crystal & case & functional & remark & nuclear quadrupole coupling constant C_Q of ¹⁷O [MHz] & electric-field-gradient (EFG) asymmetry η \\
\hline
amorphous InGaZnO4 (cooled at 3 K/ps) & O atom (bonded to 2 In, 1 Ga and 1 Zn; 3.14 Å from the defect) at an O vacancy (charge +2; the missing O was bonded to 3 In; nearest metals In at 1.9 Å, In at 2.3 Å, In at 2.3 Å, Ga at 3.0 Å and Ga at 3.5 Å) & r2SCAN & such values missed their lab check; a learned potential made the glass & 2.07 & 0.11 \\